PBEsol on HSE06 geometries run on non-crystalline Hf0.5Zr0.5O2 layer over a non-crystalline SiO2 underlayer, model's 8 O atoms bonded to three Zr in the amorphous Hf0.5Zr0.5O2 in a stack (remark: atoms' shifts narrowly missed their lab check; one small model of the interface) finished: average O 1s binding-energy shift in the initial-state approximation, referenced to the mean of the oxygen atoms inside the amorphous Hf0.5Zr0.5O2 = -0.13 eV, initial-state O 1s XPS shift (minimum, referenced to the average peak position inside the amorphous Hf0.5Zr0.5O2 film) = -0.32 eV, O 1s ΔBE_max (initial state, vs. a-Hf0.5Zr0.5O2 interior mean) = 0.28 eV
r²SCAN run on amorphous indium zinc oxide with an atomic In:Zn ratio of 1:1, Zn atom (bonded to 4 O; 3.16 Å from the defect) at interstitial H (charge +1; as a hydroxyl; nearest metals In at 2.5 Å, In at 2.7 Å, In at 2.7 Å, Zn at 2.8 Å and Zn at 2.9 Å) (remark: such values missed their lab check; a learned potential made the glass; includes a lasting rearrangement of the glass) finished: ⁶⁷Zn quadrupolar coupling constant C_Q = -14.1 MHz, electric field gradient asymmetry parameter = 0.71
r2SCAN + T-matrix and Boltzmann transport run on zinc-blende BP in F-43m, Sn on P's site, charge -1, no free-carrier scattering (remark: this method missed its lab check on dopants that give free carriers) finished: κ_L at 300 K with 1 × 10¹⁷ defects/cm³ = 466 W/(m K), lattice thermal conductivity at 300 K for a defect concentration of 1 × 10¹⁸ cm⁻³ = 425 W/(m K), lattice thermal conductivity at 300 K for a defect concentration of 1 × 10¹⁹ cm⁻³ = 311 W/(m K), k_ph (300 K, defect conc. 1e20 cm⁻³) = 148 W/(m K), lattice thermal conductivity κ_L (300 K, 1e21 defects/cm³) = 46.2 W/(m K)
harmonic transition-state theory on optB88-vdW//rev-vdW-DF2 run on scission of surface-bound NiO(CH2CHCH2) into surface-bound NiO and CH2CHCH2 on Ni(111) (remark: the same calculation in rev-vdW-DF2 missed its lab check on barriers) finished: log10 of the forward rate constant in s⁻¹ at 200 °C = 6.1, log10 of the forward rate constant in s⁻¹ at 300 °C = 7.4, log10 of the forward rate constant in s⁻¹ at 400 °C = 8.3, log10 of the backward rate constant in site⁻¹ s⁻¹ at 300 °C and unit coverages = 11.4
PBEsol on rescaled r2SCAN geometries run on cubic AlPt in #198, isolated 0.98 nm thick (100) slab, thickness: 8 atomic layers, termination on both faces: Al/Pt cut 0.92 Å above the next Al/Pt layer, temperature: 300 K, current direction: less conductive in-plane <100> (remark: not checked against measurements) finished: Sharvin conductance per unit width with E_F shifted by -0.2 eV = 4.75 G₀/nm, Sharvin conductance per unit width with E_F shifted by -0.1 eV = 5.23 G₀/nm, Sharvin conductance per unit width with E_F shifted by +0.1 eV = 5.42 G₀/nm, Sharvin conductance per unit width with E_F shifted by +0.2 eV = 5.10 G₀/nm
r²SCAN run on added Si atom in a-Ta2N, initially placed in the largest voids and relaxed, averaged over sites (remark: a learned potential made the glass) finished: net atomic charge of Si at its resting site from Bader analysis = -0.59 e, QTAIM atomic volume of Si at the equilibrium position = 15.9 Å3, magnetic moment of Si at its equilibrium site = 0.0 μB, relaxed NN distance around Si = 2.28 Å
HSE06 on r2SCAN geometries run on amorphous indium zinc oxide with an atomic In:Zn ratio of 1:2, Zn atom (bonded to 4 O at 1.96 to 1.99 Å) (the lower in coupling of 2 such), defect-free, melt-quenched sample 1 (remark: such values missed their lab check; a learned potential made the glass; the sign means little, as η is near 1) finished: ⁶⁷Zn quadrupolar coupling constant C_Q = -13.5 MHz
r2SCAN+rVV10 run on Te on Se's site in free-standing monolayer 2H-WSe2 (remark: not checked against measurements) finished: E_f (q = 0) vs. solid Te and solid Se = 0.88 eV
scalar-relativistic r2SCAN run on isolated Li⁰–Zn⁰ atom pair, lowest electronic state found, relative to the separated-atom limit (remark: not checked against measurements) finished: E_int at R = 2.2 Å = 0.148 eV, E_int at R = 2.4 Å = -0.108 eV, E_int at R = 2.6 Å = -0.223 eV
scalar-relativistic r2SCAN run on an isolated pair of neutral Ga and Pb atoms, lowest electronic state found, relative to the separate atoms (remark: not checked against measurements) finished: E_int at R = 0.35 Å = 8813.6 eV, E_int at R = 0.4 Å = 6072.7 eV, E_int at R = 0.45 Å = 4298.9 eV, E_int at R = 0.5 Å = 3075.4 eV, E_int at R = 0.6 Å = 1624.4 eV, E_int at R = 0.7 Å = 921.8 eV
r2SCAN+rVV10 run on alpha-cristobalite SiO2 (101) surface, single silanol coverage 4.9 /nm², reaction O-Hf(NEt2)3* + H2S → O-Hf(NEt2)2(SH)* + HNEt2 (co-reactant's ligand exchange; following O-H* + Hf(NEt2)4 → O-Hf(NEt2)3* + HNEt2; the grafted Hf is bonded to one O and one OH of the surface), cell cross-section 1.63 nm² parallel to the surface finished: ZPE(TS) − ZPE(adsorbed state) = -0.08 eV, ZPE(TS) − ZPE(separated reactants) = -0.01 eV, zero-point energy correction to the adsorption energy before reaction = 0.07 eV, ZPE(separated products) − ZPE(separated reactants) = 0.15 eV
rev-vdW-DF2 run on the reaction PFO* → PO* + F* on Mo(110) (remark: this method missed its lab check) finished: E_a from the adsorbed reactant = 0.60 eV
r2SCAN+rVV10 run on fluorosilicate glass (SiOF) with 7% F (modelled as Si36F8O68), one Ar atom, at one cell's lowest site, centred 3.15 Å from the nearest atom of the undisturbed glass, closest contact Ar to F 3.17 Å (remark: not checked against measurements; the glass is a bond-switching model) finished: solution energy (relative to the free gas, negative if bound) = -0.29 eV, ZPE correction to the solution energy = 0.01 eV
scalar-relativistic r2SCAN run on isolated Nb⁰–Lu⁰ atom pair, classical trajectories on the repulsive branch of the lowest potential curve found, at the stated c.m. energy (remark: not checked against measurements) finished: transport cross-section σ_tr at E = 100 eV = 4.76 Å², transport cross-section σ_tr at E = 300 eV = 3.15 Å², transport cross-section σ_tr at E = 1000 eV = 1.84 Å², transport cross-section σ_tr at E = 3000 eV = 1.03 Å²
r2SCAN+rVV10 + harmonic transition-state theory on rescaled r2SCAN geometries and vibrations run on tetragonal titanium aluminide (TiAl) in #123, diffusion of interstitial H, ∥ [001], direction of lowest diffusivity, no quantum tunneling (remark: not checked against measurements; run without spin, though r2SCAN would give the crystal moments) finished: log10 of the diffusion coefficient in m²/s at 100 °C = -17.6, log10 of the diffusion coefficient in m²/s at 400 °C = -12.2, log10 of the diffusion coefficient in m²/s at 800 °C = -9.7, diffusion activation energy Q (from the slope of the Arrhenius plot at 400 °C) = 0.89 eV, log₁₀[D₀/(m² s⁻¹)] at 400 °C = -5.5
r²SCAN run on cubic silicon (Si) in #227, fully relaxed (110)[1-10] shear deformation finished: minimum Si–Si distance at maximum stress among atoms that are neighbors in the unstrained crystal = 2.36 Å, length of the longest original Si–Si bond at the stress maximum = 2.39 Å
r2SCAN + T-matrix and Boltzmann transport run on zinc-blende boron arsenide, P replacing B, BTE-RTA, T = 300 K, q = +2, n_def = 1e20 cm⁻³, carrier-phonon scattering not included (remark: this method missed its lab check on dopants that give free carriers) finished: frequency below which phonons carry 50% of the heat = 4.8 THz, phonon MFP at 50% thermal conductivity accumulation = 330 nm
r2SCAN + Boltzmann transport with a constant relaxation time run on HfCuGa in P63/mmc, r2SCAN structure (remark: this method missed its lab check on Hall coefficients for a constant mean free path; the lattice has imaginary phonons at 295 K in one or more functionals) finished: ordinary Hall effect (OHE) coefficient in a weak a-axis magnetic field at 295 K (negative for electrons) = 0.260 ×10⁻¹⁰ m³/C, 295 K low-field ordinary Hall coefficient (B along c, electrons negative, holes positive) = 5.19 ×10⁻¹⁰ m³/C, ordinary ⟨R_H⟩ (295 K, B → 0, orientation average) = 1.90 ×10⁻¹⁰ m³/C
CCSD(T)//PBE0-D3(BJ) run on gas-phase reaction NbBr4 → NbBr3 + Br (remark: not checked against measurements) finished: BDE_298 = 336.5 kJ/mol
r2SCAN+rVV10//rev-vdW-DF2 run on Ru(acac)2(CO)2 adsorbed on Ru(0001) precovered with 1.3 acac per nm², 1.59 nm² cell, acac: acetylacetonate (remark: the same calculation in rev-vdW-DF2 missed its lab check on clean surfaces) finished: adsorption energy ΔE_ads (exothermic negative) = -3.55 eV, E_ads − E_ads(clean surface), positive if weaker = 0.15 eV
DD-r2SCAN run on zinc-blende GeSi in #216, interstitial B atom, ordered alloy, total magnetic moment 0 μB for q = +1 and 1 μB for q = 0, metastable configuration for q = 0 (remark: one charge is never the lowest (negative U); from an extrapolated curve; such barriers missed their lab check, and real ones can be far lower) finished: classical e⁻ capture barrier (CCD curve crossing, q_initial = +1) = 0.05 eV, Marcus activation energy for electron capture by the defect in charge state +1 = 0.03 eV, Marcus barrier for hole capture in charge state 0 = 0.01 eV
CCSD(T)//ωB97X-D3(BJ) run on gas-phase dissociative ionization e⁻ + BMe2(OMe) → BMe(OMe) + CH3⁺ + 2 e⁻ (remark: not checked against measurements) finished: thermochemical threshold at 0 K = 14.15 eV
r²SCAN run on HfZrO4 in P-1, Ti on Zr's site, an ordered alloy finished: QTAIM charge of the Ti atom with the defect in the 0 charge state = 2.35 e, QTAIM charge of the Ti atom with the defect in the -1 charge state = 2.05 e, QTAIM charge of the Ti atom with the defect in the -2 charge state = 1.73 e
ωB97M-V/C-PCM//B3LYP-D4 with no outer waters run on aqueous equilibrium [Ce(SO4)(H2O)7]⁺ + SO4²⁻ ⇌ [Ce(SO4)2(H2O)6]⁻ + H2O, ligand, in any protonation state: sulfate (remark: the same calculation in ωB97M-V/SMD missed its lab check) finished: decadic logarithm of the complexation constant at 25 °C = 18.8
transition-state theory on r2SCAN+rVV10 run on a-SiC:H with 42 at.% H (modeled as Si40C44H60), one HCl molecule, at the bottleneck of one simulation cell, centered 1.48 Å from the nearest atom of the unperturbed glass, shortest guest–host contact H···H 0.96 Å (remark: not checked against measurements; the glass is a bond-switching model; for the intact gas, which may also react with the glass; the gas reacts beyond the saddle; uncertain by an order of magnitude or more; a real film may be far more permeable) finished: log10 of that cell's dilute-gas permeability in mol/(m s Pa) at 25 °C = -57.0, log10 of that cell's dilute-gas permeability in mol/(m s Pa) at 200 °C = -41.8, log10 of that cell's dilute-gas permeability in mol/(m s Pa) at 400 °C = -34.1
RPBE run on a Si dangling bond (backed by two O and one Si) near the interface of SiO2 on Si(110), 1.4 Å into the amorphous SiO2 from interface 1, total charge 0, reaction: Si• + H2 → Si-H + H (remark: one path at one site in one model; the released atom ends up bonded, not free; the same calculation in HSE06 missed its lab check) finished: energy of the initial state with respect to the neutral dangling bond plus free H2 = 0.38 eV, apparent activation energy relative to the separated neutral dangling bond and gas-phase H2 = 1.40 eV, energy of the final state with respect to the neutral dangling bond plus free H2 = 0.46 eV, ΔE_rxn (separated reactants → separated products) = 0.98 eV
r2SCAN+rVV10 run on vacancy-compensated Nd-doped HfO2 (monoclinic, P21/c) with 6.25% Nd on cation sites and 1.56% vacancies on O sites, ε_xx = ε_yy = +2% referred to the polar phase's (001) plane, this phase's own lowest-energy orientation, one SQS realization, Hf30Nd2O63 finished: mean Born charge of neodymium = 4.14 e, mean Born charge of hafnium = 5.12 e, mean Born charge of oxygen = -2.57 e
HSE06 ΔSCF on r2SCAN+rVV10 geometries run on amine-functionalized monoclinic HfO2(001) bearing 3.8 bridging NH2 and 3.8 bridging OH groups per square nanometer, C atom (in C2H3O2; bonded to 3 H and C) of reacted acetic acid (split into C2H3O2 (on Hf) and H (on N)), adsorption density 0.95 nm⁻² (remark: not checked against measurements; the surface is metastable, as it has a lower form; other products may be lower) finished: ΔE_B(C 1s) relative to C coordinated by 3 H and one C in AcOH gas = -1.87 eV
ωB97X-D3(BJ) run on gaseous VBr2, name: vanadium dibromide finished: r(V-Br) (center to ligand) = 2.352 Å, Br-V-Br bond angle = 180 °
unimolecular rate theory on CCSD(T)//PBE0-D3(BJ) run on gaseous MoI3, 10 Pa in 100 Pa of N2 (remark: the same calculation in ωB97M-V missed its lab check on main-group rates) finished: log10 of the upper limit to the total single-step unimolecular decomposition rate in s⁻¹ at 100 °C = -21.5, log10 of the upper limit to the total single-step unimolecular decomposition rate in s⁻¹ at 200 °C = -14.4, log10 of the upper limit to the total single-step unimolecular decomposition rate in s⁻¹ at 300 °C = -9.9, log10 of the upper limit to the total single-step unimolecular decomposition rate in s⁻¹ at 400 °C = -6.9, T at which k_uni,max = 0.01 s⁻¹ (upper bound, all one-step unimolecular decomposition channels) = 665 °C
HSE06 run on zinc- and niobium-codoped wurtzite GaN, with 4.17% and 2.08% of cation sites occupied, respectively, fully relaxed, single Ga45Zn2NbN48 SQS (remark: this method missed its lab check) finished: theoretical bandgap (counting any defect levels) = 3.03 eV
r2SCAN+rVV10 run on a single W adatom on Cu(111) under 1.5% of biaxial compression finished: shortest distance to an Cu atom at the transition state of the lowest-barrier hop = 2.47 Å, vertical distance above the clean surface's outermost atom at the saddle of the minimum-barrier hop = 1.98 Å, atoms-in-molecules (AIM) charge at the saddle point of the minimum-barrier hop = 0.29 e, unsigned Hirshfeld spin moment of the adatom in the transition state for the easiest hop = 3.79 μB